[r²SCAN] amorphous In-Ga-Zn oxide (In:Ga:Zn = 1:4:1), O atom (bonded to 2 Ga and 2 Zn; 2.87 Å from the defect) at an O vacancy (charge +2; the missing O was bonded to 1 Ga and 2 Zn; nearest metals Ga at 2.2 Å, Zn at 2.4 Å, Zn at 2.6 Å, Ga at 3.2 Å and Ga at 3.5 Å) (remark: not checked against measurements; a learned potential made the glass; includes a lasting rearrangement of the glass; without the cell's charged background, about 0.2 eV higher per unit of positive charge; with the core hole its sign may differ): initial-state O 1s binding-energy shift (relative to its element's mean in the defect-free film) = 0.58 eV, initial-state O 1s binding-energy shift (relative to the same atom without the defect) = 0.30 eV
[r²SCAN] indium zinc oxide (amorphous, 5 In per 1 Zn), O atom (bonded to 4 In; 3.39 Å from the defect) at an O vacancy holding one H (charge +1; as H on metal; the missing O was bonded to 4 In; nearest metals In at 2.0 Å, In at 2.3 Å, In at 2.5 Å, In at 2.9 Å and Zn at 3.4 Å) (remark: not checked against measurements; a learned potential made the glass; without the cell's charged background, about 0.2 eV higher per unit of positive charge; with the core hole its sign may differ): initial-state O 1s binding-energy shift (relative to its element's mean in the defect-free film) = 0.12 eV, initial-state O 1s binding-energy shift (relative to the same atom without the defect) = 0.09 eV
[r²SCAN] amorphous In-Ga-Zn oxide (In:Ga:Zn = 1:3:2), O atom (bonded to 3 Ga; 2.74 Å from the defect) at interstitial H (charge -1; as a hydroxyl; nearest metals Ga at 2.4 Å, Ga at 2.7 Å, Ga at 2.7 Å, Zn at 2.7 Å and Zn at 2.7 Å) (remark: not checked against measurements; a learned potential made the glass; metals trap two of the electrons, and in HSE06 such forms are almost never as stable as charge +1; includes a lasting rearrangement of the glass; without the cell's charged background, about 0.2 eV higher per unit of positive charge; with the core hole its sign may differ): initial-state O 1s binding-energy shift (relative to its element's mean in the defect-free film) = 0.12 eV, initial-state O 1s binding-energy shift (relative to the same atom without the defect) = -0.45 eV
[r²SCAN] gallium zinc oxide (amorphous, 5 Ga per 1 Zn), O atom (bonded to 3 Ga; 3.78 Å from the defect) at an O vacancy (charge 0; the missing O was bonded to 3 Ga; nearest metals Ga at 1.6 Å, Ga at 1.7 Å, Ga at 2.3 Å, Ga at 3.2 Å and Ga at 3.3 Å) (remark: not checked against measurements; a learned potential made the glass; includes a lasting rearrangement of the glass; with the core hole its sign may differ): initial-state O 1s binding-energy shift (relative to its element's mean in the defect-free film) = 0.34 eV, initial-state O 1s binding-energy shift (relative to the same atom without the defect) = -0.20 eV
[r²SCAN] indium gallium oxide (amorphous, 1 In per 2 Ga), O atom (bonded to 1 In and 2 Ga; 3.86 Å from the defect) at interstitial H (charge -1; as a hydroxyl; nearest metals Ga at 2.5 Å, Ga at 2.6 Å, In at 2.9 Å, In at 3.1 Å and Ga at 3.3 Å) (remark: not checked against measurements; a learned potential made the glass; it may ionize in a larger cell; metals trap two of the electrons, and in HSE06 such forms are almost never as stable as charge +1; without the cell's charged background, about 0.2 eV higher per unit of positive charge; with the core hole its sign may differ): initial-state O 1s binding-energy shift (relative to its element's mean in the defect-free film) = 0.42 eV, initial-state O 1s binding-energy shift (relative to the same atom without the defect) = 0.31 eV
[r²SCAN] indium gallium oxide (amorphous, 3 In per 1 Ga), O atom (bonded to 3 In and 1 Ga; 2.39 Å from the defect) at an O vacancy (charge +2; the missing O was bonded to 2 In and 2 Ga; nearest metals Ga at 2.2 Å, Ga at 2.3 Å, In at 2.3 Å, In at 2.4 Å and Ga at 3.6 Å) (remark: not checked against measurements; a learned potential made the glass; without the cell's charged background, about 0.2 eV higher per unit of positive charge; with the core hole its sign may differ): initial-state O 1s binding-energy shift (relative to its element's mean in the defect-free film) = 0.41 eV, initial-state O 1s binding-energy shift (relative to the same atom without the defect) = 0.62 eV
[r²SCAN] amorphous In-Ga-Zn-O (In:Ga:Zn = 4:1:1), O atom (bonded to 3 In and 1 Zn; 2.77 Å from the defect) at an O vacancy (charge 0; the missing O was bonded to 4 In; nearest metals In at 1.8 Å, In at 2.1 Å, In at 2.2 Å, In at 2.8 Å and In at 3.5 Å) (remark: not checked against measurements; a learned potential made the glass; includes a lasting rearrangement of the glass; with the core hole its sign may differ): initial-state O 1s binding-energy shift (relative to its element's mean in the defect-free film) = 0.33 eV, initial-state O 1s binding-energy shift (relative to the same atom without the defect) = -0.05 eV
[r²SCAN] gallium zinc oxide (amorphous, 1 Ga per 2 Zn), O atom (bonded to 2 Ga and 2 Zn; 2.89 Å from the defect) at an O vacancy with one H 2.8 Å away (charge -1; as H on metal; the missing O was bonded to 3 Ga; the metals nearest to the vacant site are Ga at 1.5 Å, Ga at 1.6 Å, Ga at 2.5 Å, Zn at 3.3 Å and Zn at 3.7 Å) (remark: not checked against measurements; a learned potential made the glass; metals trap two of the electrons, and in HSE06 such forms are almost never as stable as charge +1; without the cell's charged background, about 0.2 eV higher per unit of positive charge; with the core hole its sign may differ): initial-state O 1s binding-energy shift (relative to its element's mean in the defect-free film) = 0.17 eV, initial-state O 1s binding-energy shift (relative to the same atom without the defect) = -0.17 eV
[r²SCAN] amorphous In-Zn oxide (In:Zn = 1:1), O atom (bonded to 3 In and 1 Zn; 2.90 Å from the defect) at an O vacancy (charge +2; the missing O was bonded to 2 In and 2 Zn; nearest metals Zn at 2.1 Å, In at 2.3 Å, Zn at 2.5 Å, In at 3.0 Å and In at 3.6 Å) (remark: not checked against measurements; a learned potential made the glass; includes a lasting rearrangement of the glass; without the cell's charged background, about 0.2 eV higher per unit of positive charge; with the core hole its sign may differ): initial-state O 1s binding-energy shift (relative to its element's mean in the defect-free film) = 0.13 eV, initial-state O 1s binding-energy shift (relative to the same atom without the defect) = 0.15 eV
[r²SCAN] amorphous In-Ga-Zn-O (In:Ga:Zn = 3:2:1), O atom (bonded to 2 In and 1 Ga; 3.02 Å from the defect) at an O vacancy (charge +2; the missing O was bonded to 4 In; nearest metals In at 2.3 Å, In at 2.4 Å, In at 2.6 Å, In at 2.7 Å and Ga at 3.3 Å) (remark: not checked against measurements; a learned potential made the glass; the structure isn't a minimum in HSE06; without the cell's charged background, about 0.2 eV higher per unit of positive charge; with the core hole its sign may differ): initial-state O 1s binding-energy shift (relative to its element's mean in the defect-free film) = -0.01 eV, initial-state O 1s binding-energy shift (relative to the same atom without the defect) = 0.24 eV
[r²SCAN] amorphous In-Ga-Zn-O (In:Ga:Zn = 2:1:3), O atom (bonded to 4 Zn; 3.05 Å from the defect) at an O vacancy (charge +2; the missing O was bonded to 1 In, 1 Ga and 2 Zn; nearest metals Zn at 2.2 Å, Ga at 2.3 Å, Zn at 2.4 Å, In at 2.6 Å and Zn at 3.4 Å) (remark: not checked against measurements; a learned potential made the glass; without the cell's charged background, about 0.2 eV higher per unit of positive charge; with the core hole its sign may differ): initial-state O 1s binding-energy shift (relative to its element's mean in the defect-free film) = 0.02 eV, initial-state O 1s binding-energy shift (relative to the same atom without the defect) = 0.07 eV
[r²SCAN] indium gallium oxide (amorphous, 1 In per 1 Ga), O atom (bonded to 3 In and 1 Ga; 3.84 Å from the defect) at an O vacancy (charge +2; the missing O was bonded to 1 In and 2 Ga; nearest metals Ga at 2.2 Å, Ga at 2.3 Å, In at 2.5 Å, Ga at 2.8 Å and Ga at 3.6 Å) (remark: not checked against measurements; a learned potential made the glass; without the cell's charged background, about 0.2 eV higher per unit of positive charge; with the core hole its sign may differ): initial-state O 1s binding-energy shift (relative to its element's mean in the defect-free film) = 0.61 eV, initial-state O 1s binding-energy shift (relative to the same atom without the defect) = 0.56 eV
[r²SCAN] indium gallium oxide (amorphous, 2 In per 1 Ga), O atom (bonded to 3 In and 1 Ga; 3.55 Å from the defect) at an O vacancy holding one H (charge -1; as H on metal; the missing O was bonded to 4 In; nearest metals In at 2.0 Å, In at 2.2 Å, In at 2.4 Å, In at 2.6 Å and Ga at 3.4 Å) (remark: not checked against measurements; a learned potential made the glass; it may ionize in a larger cell; metals trap two of the electrons, and in HSE06 such forms are almost never as stable as charge +1; includes a lasting rearrangement of the glass; without the cell's charged background, about 0.2 eV higher per unit of positive charge; with the core hole its sign may differ): initial-state O 1s binding-energy shift (relative to its element's mean in the defect-free film) = 0.80 eV, initial-state O 1s binding-energy shift (relative to the same atom without the defect) = 0.32 eV
[r²SCAN] non-crystalline InGaZnO4 formed by cooling at 270 kelvin per picosecond, O atom (bonded to 1 In and 3 Zn; 3.21 Å from the defect) at an O vacancy with one H 4.0 Å away (charge -1; as H on metal; the missing O was bonded to 2 In and 1 Ga; the metals nearest to the vacant site are Zn at 1.7 Å, In at 2.0 Å, In at 2.5 Å, Zn at 3.0 Å and Ga at 3.5 Å) (remark: not checked against measurements; a learned potential made the glass; it may ionize in a larger cell; metals trap two of the electrons, and in HSE06 such forms are almost never as stable as charge +1; without the cell's charged background, about 0.2 eV higher per unit of positive charge; with the core hole its sign may differ): initial-state O 1s binding-energy shift (relative to its element's mean in the defect-free film) = -0.32 eV, initial-state O 1s binding-energy shift (relative to the same atom without the defect) = -0.27 eV
[r²SCAN] gallium zinc oxide (amorphous, 1 Ga per 1 Zn), O atom (bonded to 2 Ga and 1 Zn; 3.75 Å from the defect) at an O vacancy holding one H (charge +1; as H on metal; the missing O was bonded to 2 Ga and 1 Zn; nearest metals Ga at 1.8 Å, Ga at 1.9 Å, Zn at 2.6 Å, Zn at 2.9 Å and Ga at 3.3 Å) (remark: not checked against measurements; a learned potential made the glass; without the cell's charged background, about 0.2 eV higher per unit of positive charge; with the core hole its sign may differ): initial-state O 1s binding-energy shift (relative to its element's mean in the defect-free film) = -0.26 eV, initial-state O 1s binding-energy shift (relative to the same atom without the defect) = -0.11 eV
[r²SCAN] In2O3 in the amorphous phase, O atom (bonded to 4 In; 3.84 Å from the defect) at an O vacancy holding one H (charge -1; as H on metal; the missing O was bonded to 3 In; nearest metals In at 1.7 Å, In at 1.9 Å, In at 2.2 Å, In at 3.3 Å and In at 3.7 Å) (remark: not checked against measurements; a learned potential made the glass; the structure isn't a minimum in HSE06; it may ionize in a larger cell; metals trap two of the electrons, and in HSE06 such forms are almost never as stable as charge +1; without the cell's charged background, about 0.2 eV higher per unit of positive charge; with the core hole its sign may differ): initial-state O 1s binding-energy shift (relative to its element's mean in the defect-free film) = -0.12 eV, initial-state O 1s binding-energy shift (relative to the same atom without the defect) = -0.01 eV
[r²SCAN] amorphous In-Ga-Zn-O (In:Ga:Zn = 1:2:1), O atom (bonded to 1 In and 2 Ga; 2.70 Å from the defect) at an O vacancy holding two H (charge 0; as two H on metals; the missing O was bonded to 2 Ga and 1 Zn; nearest metals Zn at 1.7 Å, Ga at 1.9 Å, Ga at 2.1 Å, Ga at 3.1 Å and Zn at 3.3 Å) (remark: not checked against measurements; a learned potential made the glass; with the core hole its sign may differ): initial-state O 1s binding-energy shift (relative to its element's mean in the defect-free film) = 0.07 eV, initial-state O 1s binding-energy shift (relative to the same atom without the defect) = -0.09 eV
[r²SCAN] indium gallium oxide (amorphous, 1 In per 5 Ga), O atom (bonded to 3 Ga; 2.72 Å from the defect) at an O vacancy holding two H (charge +2; as one H on metal and a hydroxyl; the missing O was bonded to 3 Ga; nearest metals Ga at 1.9 Å, Ga at 1.9 Å, Ga at 3.1 Å, Ga at 3.8 Å and Ga at 3.9 Å) (remark: not checked against measurements; a learned potential made the glass; without the cell's charged background, about 0.2 eV higher per unit of positive charge; with the core hole its sign may differ): initial-state O 1s binding-energy shift (relative to its element's mean in the defect-free film) = 0.43 eV, initial-state O 1s binding-energy shift (relative to the same atom without the defect) = 0.49 eV
[r²SCAN] amorphous In-Ga-Zn-O (In:Ga:Zn = 1:1:4), O atom (bonded to 4 Zn; 2.98 Å from the defect) at an O vacancy with one H 3.8 Å away (charge -1; as H on metal; the missing O was bonded to 1 In, 1 Ga and 2 Zn; the metals nearest to the vacant site are Zn at 1.6 Å, In at 1.6 Å, Zn at 2.1 Å, Zn at 2.4 Å and Ga at 2.9 Å) (remark: not checked against measurements; a learned potential made the glass; it may ionize in a larger cell; metals trap two of the electrons, and in HSE06 such forms are almost never as stable as charge +1; without the cell's charged background, about 0.2 eV higher per unit of positive charge; with the core hole its sign may differ): initial-state O 1s binding-energy shift (relative to its element's mean in the defect-free film) = -0.38 eV, initial-state O 1s binding-energy shift (relative to the same atom without the defect) = 0.09 eV
[r²SCAN] amorphous In-Ga-Zn-O (In:Ga:Zn = 5:1:3), O atom (neighbours Ga at 1.81 Å (which has 4 O), In at 2.10 Å (5 O), In at 2.16 Å (6 O)), no defects, quench #5 (remark: not checked against measurements; a learned potential made the glass): initial-state O 1s binding-energy shift (relative to its element's mean in the defect-free film) = 0.04 eV
[r²SCAN] Ga2O3 in the amorphous phase, O atom (bonded to 3 Ga; 3.45 Å from the defect) at an O vacancy holding two H (charge +2; as one H on metal and a hydroxyl; the missing O was bonded to 3 Ga; nearest metals Ga at 1.9 Å, Ga at 2.3 Å, Ga at 2.5 Å, Ga at 2.7 Å and Ga at 2.9 Å) (remark: not checked against measurements; a learned potential made the glass; without the cell's charged background, about 0.2 eV higher per unit of positive charge; with the core hole its sign may differ): initial-state O 1s binding-energy shift (relative to its element's mean in the defect-free film) = 0.57 eV, initial-state O 1s binding-energy shift (relative to the same atom without the defect) = 0.30 eV
[r²SCAN] amorphous In-Zn oxide (In:Zn = 2:1), O atom (bonded to 3 In; 3.97 Å from the defect) at an O vacancy (charge +2; the missing O was bonded to 2 In and 1 Zn; nearest metals In at 2.4 Å, Zn at 2.6 Å, In at 2.8 Å, In at 3.0 Å and In at 3.1 Å) (remark: not checked against measurements; a learned potential made the glass; without the cell's charged background, about 0.2 eV higher per unit of positive charge; with the core hole its sign may differ): initial-state O 1s binding-energy shift (relative to its element's mean in the defect-free film) = 0.02 eV, initial-state O 1s binding-energy shift (relative to the same atom without the defect) = 0.22 eV
[r²SCAN] amorphous In-Ga-Zn-O (In:Ga:Zn = 3:1:2), O atom (bonded to 2 In and 2 Zn; 3.81 Å from the defect) (the lower in shift of 2 such) at an O vacancy (charge +2; the missing O was bonded to 1 In, 1 Ga and 1 Zn; nearest metals Zn at 1.8 Å, Ga at 2.0 Å, In at 2.6 Å, In at 3.3 Å and In at 3.4 Å) (remark: not checked against measurements; a learned potential made the glass; the structure isn't a minimum in HSE06; without the cell's charged background, about 0.2 eV higher per unit of positive charge; with the core hole its sign may differ): initial-state O 1s binding-energy shift (relative to its element's mean in the defect-free film) = -0.06 eV, initial-state O 1s binding-energy shift (relative to the same atom without the defect) = -0.01 eV
[r²SCAN] indium zinc oxide (amorphous, 1 In per 2 Zn), O atom (bonded to 2 In and 1 Zn; to 2 In and 2 Zn without the defect; 3.09 Å from the defect) at an O vacancy holding one H (charge -1; as H on metal; the missing O was bonded to 2 In and 2 Zn; nearest metals Zn at 1.9 Å, In at 2.1 Å, Zn at 2.4 Å, In at 2.5 Å and Zn at 2.9 Å) (remark: not checked against measurements; a learned potential made the glass; it may ionize in a larger cell; metals trap two of the electrons, and in HSE06 such forms are almost never as stable as charge +1; includes a lasting rearrangement of the glass; without the cell's charged background, about 0.2 eV higher per unit of positive charge; with the core hole its sign may differ): initial-state O 1s binding-energy shift (relative to its element's mean in the defect-free film) = -0.41 eV, initial-state O 1s binding-energy shift (relative to the same atom without the defect) = -0.27 eV